{"formula": "the gas-phase dissociative electron attachment e⁻ + C2F6 → CF3⁻ + CF3", "case": "parent molecule: hexafluoroethane", "xc": "r²SCAN-D4//ωB97X-D3(BJ)", "remark": "not checked against measurements", "thermochemical threshold energy at 0 K [eV]": 2.28}
{"formula": "gas-phase electron-impact dissociative ionization OsOCl + e⁻ → Cl⁺ + OsO + 2e⁻", "xc": "r²SCAN-D4//ωB97X-D3(BJ)", "remark": "not checked against measurements; a ground state's spin is unsure; lacks the spin-orbit correction", "thermochemical threshold energy at 0 K [eV]": 17.53}
{"formula": "dissociative electron attachment to gas-phase C₂F₅CN yielding F⁻ and CF₃CFCN", "case": "parent molecule: pentafluoropropionitrile", "xc": "r²SCAN-D4//ωB97X-D3(BJ)", "remark": "not checked against measurements", "thermochemical threshold energy at 0 K [eV]": 1.01}
{"formula": "gas-phase electron-impact dissociative ionization e + LaOBr → LaBr⁺ + O + 2e", "xc": "PBE0-D3(BJ)//ωB97X-D3(BJ)", "remark": "not checked against measurements", "thermochemical threshold energy at 0 K [eV]": 13.17}
{"formula": "gas-phase electron-impact dissociative ionization e + Fe(CO)(NO) → Fe(NO)⁺ + CO + 2e", "xc": "PBE0-D3(BJ)//ωB97X-D3(BJ)", "remark": "not checked against measurements", "thermochemical threshold energy at 0 K [eV]": 8.76}
{"formula": "gas-phase electron-impact dissociative ionization WO(NH₂)₂ + e⁻ → O⁺ + W(NH₂)₂ + 2e⁻", "xc": "PBE0-D3(BJ)//ωB97X-D3(BJ)", "remark": "not checked against measurements; a ground state's spin is unsure", "thermochemical threshold energy at 0 K [eV]": 21.56}
{"formula": "the gas-phase dissociative electron attachment e⁻ + MoCp2H2 → MoCpH2 + Cp⁻", "xc": "B2GP-PLYP-D3(BJ)//ωB97X-D3(BJ)", "remark": "not checked against measurements", "thermochemical threshold energy at 0 K [eV]": 3.64}
{"formula": "gas-phase dissociative ionization e⁻ + B(iPr)Cl2 → BCl2 + iPr⁺ + 2 e⁻", "xc": "PBE0-D3(BJ)//ωB97X-D3(BJ)", "remark": "not checked against measurements", "thermochemical threshold energy at 0 K [eV]": 11.41}
{"formula": "gas-phase electron-impact dissociative ionization SnHI + e⁻ → I⁺ + SnH + 2e⁻", "xc": "ωB97M-V//ωB97X-D3(BJ)", "remark": "not checked against measurements", "thermochemical threshold energy at 0 K [eV]": 12.91}
{"formula": "gas-phase dissociative electron attachment e⁻ + PH2Et → PH2 + C2H5⁻", "xc": "ωB97M-V//ωB97X-D3(BJ)", "remark": "not checked against measurements", "thermochemical threshold energy at 0 K [eV]": 3.21}
{"formula": "electron-impact fragmentation of ZrCl(OH) gas into the positive ion ZrCl⁺ and the negative ion OH⁻", "xc": "ωB97M-V//ωB97X-D3(BJ)", "remark": "not checked against measurements; a ground state's spin is unsure", "thermochemical threshold energy at 0 K [eV]": 10.49}
{"formula": "gas-phase electron-impact dissociative ionization e + SiBr₃I → SiBr₃⁺ + I + 2e", "xc": "PBE0-D3(BJ)//ωB97X-D3(BJ)", "remark": "not checked against measurements", "thermochemical threshold energy at 0 K [eV]": 10.60}
{"formula": "gas-phase electron-impact dissociative ionization e + TeO(OH) → Te(OH)⁺ + O + 2e", "xc": "CCSD(T)//ωB97X-D3(BJ)", "remark": "not checked against measurements", "thermochemical threshold energy at 0 K [eV]": 12.43}
{"formula": "gas-phase dissociative ionization e⁻ + AsCl2(NEtMe) → AsCl(NEtMe)⁺ + Cl + 2 e⁻", "xc": "ωB97M-V//ωB97X-D3(BJ)", "remark": "not checked against measurements", "thermochemical threshold energy at 0 K [eV]": 10.06}
{"formula": "the gas-phase ion-pair formation e⁻ + PtOCl2 → PtOCl⁺ + Cl⁻ + e⁻", "xc": "r²SCAN-D4//ωB97X-D3(BJ)", "remark": "not checked against measurements; a ground state's spin is unsure", "thermochemical threshold energy at 0 K [eV]": 9.20}
{"formula": "gas-phase DEA reaction TeO₂(OH)₂ + e⁻ → TeO(OH)₂⁻ + O", "xc": "ωB97M-V//ωB97X-D3(BJ)", "remark": "not checked against measurements; unsure, as CCSD(T) disagrees", "thermochemical threshold energy at 0 K [eV]": 0.85}
{"formula": "the gas-phase dissociative electron attachment e⁻ + AlH(SMe) → Al(SMe)⁻ + H", "xc": "r²SCAN-D4//ωB97X-D3(BJ)", "remark": "not checked against measurements", "thermochemical threshold energy at 0 K [eV]": 1.48}
{"formula": "gas-phase dissociative electron attachment e⁻ + ZnEt(OMe) → Zn(OMe) + C2H5⁻", "xc": "r²SCAN-D4//ωB97X-D3(BJ)", "remark": "not checked against measurements", "thermochemical threshold energy at 0 K [eV]": 3.14}
{"formula": "gas-phase DEA reaction SiH₃(OCH₂CF₃) + e⁻ → SiH₂(OCH₂CF₃)⁻ + H", "xc": "ωB97M-V//ωB97X-D3(BJ)", "remark": "not checked against measurements", "thermochemical threshold energy at 0 K [eV]": 2.09}
{"formula": "gas-phase dissociative electron attachment e⁻ + AlCl2(OiPr) → AlCl2 + OiPr⁻", "xc": "B2GP-PLYP-D3(BJ)//ωB97X-D3(BJ)", "remark": "not checked against measurements", "thermochemical threshold energy at 0 K [eV]": 3.16}
{"formula": "gas-phase dissociative ionization e⁻ + GaH(NMe3) → Ga(NMe3) + H⁺ + 2 e⁻", "xc": "ωB97M-V//ωB97X-D3(BJ)", "remark": "not checked against measurements", "thermochemical threshold energy at 0 K [eV]": 16.38}
{"formula": "gas-phase dissociative ionization e⁻ + SiCl(OMe) → Si(OMe) + Cl⁺ + 2 e⁻", "xc": "r²SCAN-D4//ωB97X-D3(BJ)", "remark": "not checked against measurements", "thermochemical threshold energy at 0 K [eV]": 17.66}
{"formula": "dissociative electron attachment to gas-phase BF(OH)₂ yielding F⁻ and B(OH)₂", "xc": "ωB97M-V//ωB97X-D3(BJ)", "remark": "not checked against measurements", "thermochemical threshold energy at 0 K [eV]": 3.93}
{"formula": "gas-phase ion-pair formation e⁻ + ZrMe → Zr⁺ + CH3⁻ + e⁻", "xc": "B2GP-PLYP-D3(BJ)//ωB97X-D3(BJ)", "remark": "not checked against measurements; a ground state's spin is unsure; spin-contaminated; an atom's spin-orbit lowering may be too small", "thermochemical threshold energy at 0 K [eV]": 9.07}
{"formula": "cleavage of gaseous (LiBr)2 into the monomer anion LiBr⁻ and a neutral LiBr monomer upon electron capture", "xc": "PBE0-D3(BJ)//ωB97X-D3(BJ)", "remark": "not checked against measurements", "thermochemical threshold energy at 0 K [eV]": 1.34}
{"formula": "electron-impact fragmentation of SeBr(NH₂) gas into the cation Se(NH₂)⁺ and the atomic anion Br⁻", "xc": "ωB97M-V//ωB97X-D3(BJ)", "remark": "not checked against measurements; spin-contaminated", "thermochemical threshold energy at 0 K [eV]": 7.30}
{"formula": "reaction FeH(CO)₂(g) + e⁻ → FeH(CO)⁻(g) + CO⁺(g) + e⁻", "xc": "r²SCAN-D4//ωB97X-D3(BJ)", "remark": "not checked against measurements; a ground state's spin is unsure", "thermochemical threshold energy at 0 K [eV]": 13.90}
{"formula": "gas-phase electron-impact dissociative ionization e + ZrCl(OH)₃ → ZrCl(OH)₂⁺ + OH + 2e", "xc": "r²SCAN-D4//ωB97X-D3(BJ)", "remark": "not checked against measurements", "thermochemical threshold energy at 0 K [eV]": 12.10}
{"formula": "the gas-phase ion-pair formation e⁻ + SbCl2 → SbCl⁺ + Cl⁻ + e⁻", "xc": "B2GP-PLYP-D3(BJ)//ωB97X-D3(BJ)", "remark": "not checked against measurements", "thermochemical threshold energy at 0 K [eV]": 8.00}
{"formula": "gas-phase electron-impact dissociative ionization e + PH₂F → PHF⁺ + H + 2e", "xc": "B2GP-PLYP-D3(BJ)//ωB97X-D3(BJ)", "remark": "not checked against measurements", "thermochemical threshold energy at 0 K [eV]": 12.58}
{"formula": "gas-phase dissociative electron attachment e⁻ + GeMe(NH2)3 → Ge(NH2)3 + CH3⁻", "xc": "r²SCAN-D4//ωB97X-D3(BJ)", "remark": "not checked against measurements", "thermochemical threshold energy at 0 K [eV]": 3.11}
{"formula": "gas-phase dissociative ionization e⁻ + SiCl2(py) → SiCl(py) + Cl⁺ + 2 e⁻", "case": "py: pyridine", "xc": "ωB97M-V//ωB97X-D3(BJ)", "remark": "not checked against measurements", "thermochemical threshold energy at 0 K [eV]": 17.17}